Compound; Symmetry; Case; Method; Mean relative phonon linewidth at 300 K (BTE, r2SCAN) [%]
Tl2AgAuGe2Te6; C2/c, No. 15; temperature: 300; Boltzmann equation in r2SCAN; 10.64